| compound | space group | system | method | remark | result | observed |
|---|---|---|---|---|---|---|
| RbCuSe | P4/nmm, no. 129 | - | HSE06 hybrid DFT | - | theoretical least direct gap 1.33 eV | - |
| clinoenstatite (MgSiO₃) | - | - | r²SCAN0 | - | theoretical band gap 8.11 eV | MgSiO3 (enstatite, Pbca): band gap = 8.8 eV (300 K, normal-incidence specular reflectance) |
| antifluorite Li₂S | Fm3̄m, no. 225 | - | r2SCAN meta-GGA | - | theoretical band gap 3.87 eV | - |
| U₂W | P6/mmm, no. 191 | - | DFT (PBE) | - | density 19.56 g/cm³; energy above competing phases 87 meV/atom; cohesive energy 6.89 eV/atom; states at Fermi level 1.59 per eV per atom | - |
| kusachiite (Bi₂CuO₄) | - | - | r2SCAN meta-GGA | - | theoretical least direct gap 1.42 eV | - |
| NaAgO | I4/mmm, no. 139 | - | HSE06 hybrid DFT | - | theoretical least direct gap 2.64 eV | - |
| beta-PbO | Pbcm | - | r²SCAN+rVV10 | - | magnetic moment 0.00 μB per atom | - |
| CaHfN₂ | R3̄m, no. 166 | - | r²SCAN+rVV10 | - | theoretical gap's slope with the logarithm of the volume 1.97 eV; gap's slope with pressure -10.7 meV per GPa; theoretical least direct gap's slope with the logarithm of the volume 2.24 eV | - |
| KSi₂N₃ | C2/c, no. 15 | - | r2SCAN meta-GGA | - | density 3.12 g/cm³; energy above competing phases -74 meV/atom; cohesive energy 5.23 eV/atom | - |
| LiSm₂IrO₆ | P2₁/c, no. 14 | - | r2SCAN meta-GGA | - | formation energy -2.58 eV per atom | - |
| RbYCdO₃ | Cmcm, no. 63 | start: HSE06 | GW (G0W0@HSE06) | - | theoretical band gap 4.54 eV | - |
| Ba₃VSiO₇ | P2₁, no. 4 | - | r²SCAN+U | the magnetic order is undecided | magnetic moment 0.08 μB per atom | - |
| K₂FeO₄ | P3̄m1, no. 164 | - | r2SCAN meta-GGA | - | theoretical least direct gap 1.86 eV | - |
| SrMn₅O₆ | P31m, no. 157 | - | PBE+U | - | formation energy -2.16 eV per atom | - |
| LiCaSb | Pnma, no. 62 | - | r²SCANh | - | theoretical least direct gap 1.42 eV; density 3.81 g/cm³; energy above competing phases -86 meV/atom | - |
| Sr₃Ni₂O₆ | R3̄c, no. 167 | - | HSE06 hybrid DFT | - | volume 12.7 Å³ per atom | - |